crystal; space group; case; functional; remark; result
an isolated pair of neutral Na and Ge atoms; -; lowest electronic state found, spin-unrestricted; scalar-relativistic LDA; unlike r2SCAN's; number of excess majority-spin electrons at a distance of 1.3 Å 1
amorphous InZnO_x (In/Zn = 1/1); -; "O atom (bonded to 4 In; 2.80 Å from the defect) at interstitial H (charge -1; as H on metal; nearest metals Zn at 1.8 Å, In at 1.9 Å, Zn at 2.0 Å, Zn at 3.0 Å and In at 3.1 Å)"; r²SCAN; "not checked against measurements; a learned potential made the glass; it may ionize in a larger cell; usually not the lowest form at this charge; without the cell's charged background, about 0.2 eV higher per unit of positive charge; with the core hole its sign may differ"; "initial-state chemical shift of the O 1s binding energy from its mean in the defect-free film -0.33 eV; initial-state O 1s core-level binding energy shift relative to the same atom in the defect-free structure -0.17 eV"
wurtzite Al0.75Sc0.25N with Y on 16.7% of the cation sites; -; (0001) film at -2% biaxial strain, one quasi-random Al28Sc12Y8N48 cell, single domain; r2SCAN+rVV10; not checked against measurements; "piezoelectric stress coefficient e33 2.00 C m⁻²; piezoelectric stress coefficient e31 -0.79 C m⁻²; piezoelectric stress coefficient e15 -0.48 C m⁻²; effective thin-film piezoelectric coefficient e31,f -1.95 C m⁻²"
an O vacancy with 2 N in place of 2 O beside it near the interface of amorphous SiO2 on amorphous InGaZnO4 (model 2); -; 0.4 Å into the amorphous SiO2 from interface 1; HSE06; one site in one model; net spin moment, q = -2 0.00 Bohr magnetons
CH₃N(CH)CH₂CH(CH₃)O* → CH₃N(C)CH₂CH(CH₃)O* + H* on Ni(111); -; -; rev-vdW-DF2; not checked against measurements; reaction energy with each species adsorbed separately -0.79 eV
water-induced Si–Ge bond scission in aqueous SiH(GeH₃)(SiH₃)-GeH₃ (a molecular model of SiGe); -; 3 additional explicit water molecules, pure water, associative mechanism; ωB97M-V/SMD//B3LYP-D4; "this method missed its lab check; the change with temperature is unreliable; rough, as its top isn't a saddle; ωB97M-V's barriers for Ge and SiGe are far above those from measured etch rates"; "Gibbs energy of activation at 80 °C taken as the largest increase from the reactants or any preceding minimum 129.9 kJ/mol; log10 of the reaction rate per bond in 1/s from the Eyring equation for pure water at 80 °C -6.3; Gibbs energy of activation at 160 °C taken as the largest increase from the reactants or any preceding minimum 142.5 kJ/mol; log10 of the reaction rate per bond in 1/s from the Eyring equation for pure water at 160 °C -4.2"
the reaction SiIN(CH3)2* → N(CH3)2* + SiI* on Si-terminated NbSi2(10-12); -; -; harmonic transition-state theory on RPBE//rev-vdW-DF2; a pose with a barely broken bond is lower; log₁₀(k_−1/s⁻¹), reverse step, per site with θ = 1 for each reacting adsorbate, T = 300 °C 7.1
α-cristobalite SiO2(101) with 4.9 single silanols per nm²; -; "reaction O-Hf(NEt2)3* → O-HfH(NEt2)2* + EtN=CHMe (β-hydride elimination; following O-H* + Hf(NEt2)4 → O-Hf(NEt2)3* + HNEt2; the grafted Hf is bonded to one O and one OH of the surface), 1.63 nm² cell"; r2SCAN+rVV10; -; "Bader charge on the reacting Hf atom in the transition state 2.45 e; Bader charge on the reacting N atom in the transition state -1.27 e; Bader charge on the reacting C atom in the transition state 0.02 e; Bader charge on the reacting H atom in the transition state 0.32 e"
Al–O bond-breaking reaction of the Al₂O₃ model cluster Al(OH)₂(H₂O)-OAl(OH)₂(H₂O) with HO₂⁻ (O–O bond retained) in water; -; with 3 extra explicit water molecules and 1 M etchant, route where the new group first attaches to the metal; ωB97M-V/C-PCM//B3LYP-D4; "this method missed its lab check; the change with temperature is unreliable; the metal has fewer neighbors than in many solids, so may react far more easily than its film; the metal may hold too few waters; ωB97M-V's barriers on metals are below measured ones; forms with a further bridge, which can be much lower, were left out"; log₁₀(k_TST/s⁻¹) per bond (80 °C, [etchant] = 1 M) 4.4
carbon-bridged OSG (SiCOH) with bridging CH₂:O = 1:3 (model Si₃₂C₁₆O₄₈H₃₂); -; reaction Si-C + H2 → Si-H + H-C of one molecule with one Si-C bond, attack on Si bonded to 2 O and 2 C, cleaving one 1.87 Å bond to C that carries 2 H and 2 Si, at 107°, 111° and 116° to that bond, site chosen for low product energy; transition-state theory on r2SCAN+rVV10; "not checked against measurements; the glass is a bond-switching model; other bonds change too; no tunnelling or back reaction"; "lg A at 25 °C (prefactor A in s⁻¹, incl. ZPVE contribution) 9.2; base-10 logarithm of the unimolecular rate constant in s⁻¹ for reaction of the pre-reactive complex at 400 °C -12.3; log10 of the number of reactions per bond per second at 400 °C when equilibrated with the gas at 1 bar -14.6; lg A at 400 °C (prefactor A in s⁻¹, incl. ZPVE contribution) 9.2; base-10 logarithm of the unimolecular rate constant in s⁻¹ for reaction of the pre-reactive complex at 900 °C -3.3; log10 of the number of reactions per bond per second at 900 °C when equilibrated with the gas at 1 bar -5.6"
gaseous MoCl3(OEt); -; name: trichloro(ethoxo)molybdenum; ωB97X-D3(BJ); -; "maximum Hirshfeld spin population on a single Cl atom 0.13; spin population on the ethoxido ligand from Hirshfeld analysis 0.10"
non-crystalline In–Ga–Zn oxide with [In]:[Ga]:[Zn] = 4:1:1; -; "In atom (bonded to 6 O; 3.04 Å from the defect) at interstitial H (charge -1; as H on metal; nearest metals Zn at 1.6 Å, In at 1.8 Å, In at 3.0 Å, Ga at 3.2 Å and In at 3.2 Å)"; HSE06 on r2SCAN geometries; "such values missed their lab check, which had only other elements; a learned potential made the glass; usually not the lowest form at this charge"; quadrupole coupling constant C_Q of ¹¹⁵In 112 MHz
decomposition of surface-bound HCOO to surface-bound CO₂ and H on Rh(111) with 11.9 coadsorbed F atoms per nm²; -; slab area 1.01 × 10⁻¹⁴ cm² per cell; optB88-vdW//rev-vdW-DF2; not checked against measurements; reaction energy with each species adsorbed separately -0.45 eV
electron-attachment-induced cleavage of vapor-phase GeFI₃ into neutral GeFI₂ and the atomic iodine anion; -; -; ωB97M-V//ωB97X-D3(BJ); not checked against measurements; reaction threshold energy from thermochemistry at 0 K -0.62 eV
rhombohedral GeTe; -; substitutional Ta impurity at the Ge site; r2SCAN+rVV10 with HSE06 band edges; "a further charge may be stable; a charge may not be stable; this method missed its lab check"; maximum stable charge state 3 e
interstitial C at the (111) twin boundary in MnP-type NiSi; -; 0.88 solute atoms per nm²; r²SCAN; -; "shortest C–Si interatomic distance 1.90 angstrom; shortest C–Ni interatomic distance 1.98 angstrom; grain boundary expansion relative to the clean boundary, measured along the boundary normal 0.03 angstrom"
Al₂Cu; I4/mcm; substitutional Ta impurity at the Cu site; r²SCAN; not checked against measurements; Ta impurity formation energy, referenced to bulk Ta and bulk Cu 2.17 eV
gas-phase reaction Rh(CH2CHCHCH2)Cp → Rh(CH2CHCHCH)Cp + H; -; -; a collision-limit estimate on r2SCAN-D4//PBE0-D3(BJ) with Lindemann falloff; not checked against measurements; log10(k_max / s⁻¹) at 300 °C in 100 Pa N₂, with k_max an upper bound on the rate constant -18.0
the reaction OOH* → OH* + O* on Ru(0001); -; -; RPBE//rev-vdW-DF2; "not checked against measurements; a bond is so stretched that an adsorbate may be little more than its pieces"; reaction energy with each species adsorbed separately -3.40 eV
Si–O bond cleavage at SiF₂-O in the SiF₂O(SiH₂O) ring (a cluster model of strained SiO₂) by HF in aqueous solution; -; microsolvated by 3 extra waters, 1 mol/L etchant, associative route; LC-ωPBE-D3(BJ)/SMD//B3LYP-D4; "this method missed its lab check; no saddle was found, so a constrained structure stands in for it"; ΔG‡(TS1) relative to separated reactants (Si–O formation + 2 H transfers, 25 °C) 34.4 kJ/mol
amorphous TiO₂ film surface with an areal OH density of 4.1/nm²; -; reaction O-H* + HfCp(NMe2)3 → O-Hf(C5H5)(NMe2)2* + HNMe2 (HfCp(NMe2)3 = (cyclopentadienyl)tris(dimethylamido)hafnium), surface cell area 1.46 nm², p = 10 Pa; transition-state theory on rev-vdW-DF2//r2SCAN+rVV10; "this method missed its lab check on sticking probabilities; an upper limit; no saddle was found; one patch of a glass that a learned potential made; the adsorbed molecule has a nearly broken bond"; "log₁₀ of the net reaction rate per surface site (s⁻¹) at 150 °C, side reactions ignored 4.1; log₁₀ of the net reaction rate per surface site (s⁻¹) at 250 °C, side reactions ignored 4.1; log₁₀ of the net reaction rate per surface site (s⁻¹) at 350 °C, side reactions ignored 4.0; log₁₀ of the net reaction rate per surface site (s⁻¹) at 450 °C, side reactions ignored 4.0"
diamond-cubic Ge; Fd-3m; vacancy of Ge next to interstitial H, net spin 1 μB at charge 0 and 0 μB at charge -1; DD-r2SCAN; the spin is unsure; "ΔQ (0/-1) 2.45 amu^½ Å; maximum atomic displacement between charge states 0 and -1 0.22 angstrom"
amorphous InGaZnO4; -; "O atom (neighbours Ga at 1.85 Å (which has 5 O), In at 2.18 Å (6 O), In at 2.27 Å (6 O), In at 2.45 Å (4 O); 2.81 Å from the defect) at interstitial H (charge -1; as H on metal; nearest metals In at 1.8 Å, Zn at 2.0 Å, Ga at 2.9 Å, Ga at 3.0 Å and Ga at 3.2 Å)"; LAK on r2SCAN geometries; "such values missed their lab check; a learned potential made the glass; usually not the lowest form at this charge; includes a lasting rearrangement of the glass"; "¹⁷O quadrupolar coupling constant C_Q -2.82 MHz; η (EFG) 0.43"
SbOF + O channel of gas-phase SbO₂F dissociation; -; -; CCSD(T)//ωB97X-D3(BJ); not checked against measurements; bond dissociation energy at 0 K 2.19 eV
monoclinic HfO₂ (space group P21/c) with 12.5% Ce on the cation sublattice, the dopants stacked plane by plane in adjacent cation planes perpendicular to the c axis of the polar phase; -; supercell of Hf₂₈Ce₄O₆₄, σ_ij = 0 for all components; r2SCAN+rVV10; not checked against measurements; mean electronic dielectric constant 4.85
monoclinic HfO₂; -; substitutional vanadium impurity at the Hf site, total spin moment of 1 μB in the +2 charge state and 0 μB in the +1 charge state; DD-r2SCAN; "the same atoms are lower as another defect; such values missed their lab check"; "accepting-mode phonon energy ħΩ for charge state +2, along the +2/+1 configuration coordinate 28 meV; E_rel (q = +1, from the q = +2 geometry) 1.36 eV; Huang-Rhys parameter for charge state +1, from the relaxed geometry of charge state +2 39; accepting-mode phonon energy ħΩ for charge state +1, along the +2/+1 configuration coordinate 31 meV; 0 K emission peak width (FWHM) for capture of a CBM electron by the +2 charge state 0.55 eV"
perovskite AlNTi₃; -; r²SCAN geometry; LAK + Boltzmann transport with a constant mean free path; "the same calculation in r2SCAN missed its lab check; the lattice has imaginary phonons at 295 K in one or more functionals"; "single-band carrier concentration at 295 K from the absolute value of the mean R_H 2.17 ×10²² cm⁻³; Hall mobility per nm of mean free path at 295 K 1.44 cm²/(V s)"
gaseous Mo(NtBu)2Br; -; name: bromobis(tert-butylimido)molybdenum; binary-encounter-Bethe (BEB) theory on Hartree-Fock orbitals with an ωB97M-V threshold; "not checked against measurements; Hartree-Fock's electronic state may differ from DFT's"; "k_ion (Maxwellian electrons, k_BT = 2 eV) 9.2e-16 m³/s; k_ion (Maxwellian electrons, k_BT = 3 eV) 6.7e-15 m³/s; k_ion (Maxwellian electrons, k_BT = 5 eV) 4.2e-14 m³/s; k_ion (Maxwellian electrons, k_BT = 10 eV) 2.2e-13 m³/s"
gas-phase reaction Al(N(CH3)2)(C2H5)2 → Al(N(CH3)2) + CH3CH2CH2CH3; -; -; optB88-vdW//PBE0-D3(BJ); not checked against measurements; reaction enthalpy at 298 K 89.3 kJ/mol
gas-phase dissociative ionization e⁻ + GaH2(OEt) → GaH(OEt)⁺ + H + 2 e⁻; -; -; PBE0-D3(BJ)//ωB97X-D3(BJ); not checked against measurements; reaction threshold energy from thermochemistry at 0 K 10.14 eV
amorphous Al₂O₃ surface model (OH coverage = 7.2 nm⁻²); -; "band of the O-H stretch of OH bonded to two Al (the highest in wavenumber of 3 such; one mode per cell), computational cell 1.1 nm² in area"; PBEsol; "not checked against measurements; one small patch, and a learned potential made the glass"; infrared band strength per cell for out-of-plane polarisation 31 km/mol
the gas-phase reaction GeMe3(NHMe) → GeMe3 + NHMe; -; -; CCSD(T)//PBE0-D3(BJ); not checked against measurements; DH_298 (bond dissociation enthalpy) 346.8 kJ/mol